Sc2Zn2In (Cmmm, orthorhombic) was studied in DFT-r2SCAN, where its B0 equals 80 GPa.
Within DFT-r2SCAN, YCuSn3 (Pbcm) is found to have a Fermi-level density of states g(EF) in the presence of SOC of 0.44 per eV per atom.
Within DFT-r2SCAN, TaFe (Pm-3m, cubic) is found to have a L* value of 78, an a* of 1, a CIE 1976 b* coordinate of 0.00 and a chroma C* of 1.
Hf6C3O2N (C2/m, monoclinic) was studied in DFT-r2SCAN, where its enthalpy of formation equals -1.79 eV/atom.
Within DFT-HSE06, DyPdAs (Pnma, orthorhombic) (remark: 4f levels left out) is found to have a calculated Eg of 0.00 eV.
Ca3Ni4Zn2 (C2/m, monoclinic) was studied in DFT-r2SCAN, where its interband imaginary permittivity ε″ at 0.5 eV equals 58, its interband imaginary permittivity ε″ at 0.75 eV equals 29, its interband imaginary permittivity ε″ at 1 eV equals 24, its interband imaginary permittivity ε″ at 1.25 eV equals 22, its interband imaginary permittivity ε″ at 1.5 eV equals 19 and its interband imaginary permittivity ε″ at 2 eV equals 14.
ordered Sr0.75Ca0.25O (Pm-3m, cubic) was studied in r²SCAN with spin–orbit coupling, where its bandgap (r2SCAN, SOC included) equals 3.80 eV.
Within r²SCAN+rVV10, Rb2PdSb2 (Cmcm) is found to have an electric field gradient (EFG) Vzz at antimony nuclei of 22.8 ×10²¹ V/m², an EFG asymmetry parameter η at the Sb site of 0.06, a Sb quadrupolar coupling constant CQ (absolute value) of 300 MHz and a highest Sb NQR frequency of 89.9 MHz.
BaIn3Ge (I4mm, tetragonal) was studied in DFT-r2SCAN, where its distance between the nearest indium and germanium atoms equals 2.70 Å and its distance between the nearest barium and indium atoms equals 3.70 Å.
Within DFT-r2SCAN, Mg2Ag5Zn5 (C2/m, monoclinic) is found to have a density of states at the Fermi energy of 0.23 per eV per atom.
Within DFT-r2SCAN, HfCuSi (P4/nmm, tetragonal) is found to have a calculated Eg of 0.00 eV.
Ta2Be3Al (P6_3/mmc, hexagonal) was studied in DFT-r2SCAN, where its tantalum 5d density of states at the Fermi energy per eV per tantalum atom equals 1.11 and its aluminum 3p density of states at the Fermi energy per eV per aluminum atom equals 0.098.